compound	space group	case	theory	remark	result
cubic PTO	Pm-3m, cubic	-	PW91	-	calculated smallest direct gap 1.620 eV
AuBiS2	P3m1	on the lattice of AuBiSe2	revPBE+D3(BJ)	-	density of states within about 0.2 eV of the Fermi level 0.273 states/eV per atom; mean Fermi velocity 5.077 10⁵ m/s
GeSi3O8	C2/m, monoclinic	+2% biaxial (100) strain at constant perpendicular cell length	PBEsol	-	calculated smallest direct gap 3.267 eV
In3Sb	Pmm2	-	MACE-MPA-0 (machine-learned potential)	-	energy of formation 0.03 eV/atom
Ba6Y2Cr4O15	C2, monoclinic	-	PBE+U	-	lattice constant a 17.47 Å; lattice constant b 5.927 Å; lattice constant c 8.457 Å; β of the conventional cell 90.70 °
CaMnTe2	C2/m	-1.5% uniaxial strain along [010]	PBE	-	largest spin moment on one atom 4.251 μB; energy relative to the unstrained cell 1.248 meV/atom; uniaxial stress, positive in tension -0.915 GPa
GaAl4Sb5	I-4, tetragonal	-	PBE	-	hole mass (harmonic mean over directions) 0.133 m_e
tetragonal perovskite SRO	I4/mcm, tetragonal	-3% biaxial (001) strain at constant perpendicular cell length	PBEsol	doubtful	energy relative to the unstrained cell 30.59 meV/atom; mean in-plane stress, positive in tension -14.10 GPa
CsSnBrCl2 perovskite	P4/mmm, tetragonal	-	PET-MAD-S 1.6 (machine-learned potential)	-	lowest optical phonon at the zone centre (negative if imaginary) -42.59 cm⁻¹
NiCu9	P-6m2, hexagonal	under uniaxial strain of +2% in the [11-20] direction, other dimensions fixed	PBEsol	-	net moment 0.01 μB/atom
VNbS4	P-6m2, hexagonal	-	PBEsol	doubtful: it includes the strain energy of another functional's geometry	energy of formation -1.01 eV/atom
Sc2InN3	P-3m1, trigonal	-	PBEsol	-	lattice constant a 3.217 Å; lattice constant c 7.765 Å; density 5.889 g/cm³; mean distance to the nearest neighbour 2.246 Å
KGdIr2Se6	P4/mmm, tetragonal	-	PET-OMat-S (machine-learned potential)	-	volume 23.8 Å³/atom
In3Al3P2As4	Cm	+1.6% biaxial strain in the (010) plane	PBEsol	-	lattice constant a 13.86 Å; lattice constant b 4.062 Å; lattice constant c 11.80 Å; density 4.348 g/cm³; mean distance to the nearest neighbour 2.492 Å; shortest distance from As to its first shell of neighbours 2.471 Å
Mo2SSe3	-	sheet, +1% uniaxial strain in its plane, at right angles to a shortest lattice vector	PBEsol	-	calculated band gap 1.55 eV
ScInN2	R-3m, rhombohedral	biaxially strained by -2% in the (0001) plane	MACE-MPA-0 (machine-learned potential)	without LO-TO splitting	top optical phonon 522 cm-1
SnSb2O6	R3, rhombohedral	under uniaxial strain of +1.5% in the [11-20] direction, other dimensions fixed	PBE+D3(BJ)	-	calculated smallest direct gap 1.966 eV
Sn2Ge7Si	R3m	-	MACE-MPA-0 (machine-learned potential)	without LO-TO splitting	top optical phonon 336 cm-1
MoReS4	-	isolated sheet, strained +2.4% along both in-plane axes	RPBE	-	work function 4.29 eV
AuFeV2O7	C2, monoclinic	-	PET-OMat-S (machine-learned potential)	-	lowest optical phonon at the zone centre (negative if imaginary) 84.33 cm⁻¹
vacancy-ordered double perovskite Cs2PdI6	-	uniaxial strain ε = -2% along [110]	PBEsol	-	lowest optical phonon at the zone centre (negative if imaginary) 26.61 cm⁻¹
InGa5P3As3	Cm, monoclinic	-	LDA	-	hole mass (harmonic mean over directions) 0.138 m_e
magnesium sulphide	Fm-3m, cubic	in the MgSe lattice	AM05	-	mean electron mass 0.34 m_e
Li2AuNbO4	P-6m2, hexagonal	-	PBEsol	-	density 5.693 g/cm³; mean distance to the nearest neighbour 1.996 Å; lattice constant a 3.515 Å; lattice constant c 10.02 Å; mean distance from the Au site to its 3 nearest neighbours 2.030 Å
YInGa2O6	Cm, monoclinic	uniaxial strain ε = +1.2% along [100]	PBE	-	energy relative to the unstrained cell 0.564 meV/atom; uniaxial stress, positive in tension 1.336 GPa
TaRu3O8	Cmmm, orthorhombic	-	SCAN	doubtful: it includes the strain energy of another functional's geometry	energy of formation -1.70 eV/atom
TiSi2O6	C222, orthorhombic	uniaxial strain ε = +1% along [100]	rigid-ion Morse (force field)	-	volume 15.6 Å³/atom
VReS4	P-6m2	-	MS2	-	density of states within about 0.2 eV of the Fermi level 0.853 states/eV per atom
In4Te2SeS	P3m1, trigonal	biaxially strained by +1.5% in the (0001) plane	HSE06@PBE	-	calculated band gap 0.27 eV
Bi2FeAlO6	R-3	-2% biaxial strain in the (0001) plane	PBEsol	-	largest spin moment on one atom 3.942 μB
CdInAlO4	Imma, orthorhombic	+4.5% biaxial (001) strain at constant perpendicular cell length	PBE	-	mean distance to the nearest neighbour 2.068 Å; shortest distance from O to its first shell of neighbours 1.954 Å; longest distance from O to its first shell of neighbours 2.328 Å
ZrW2MoN4	P3m1	-	r2SCAN	-	volume 10.6 Å³/atom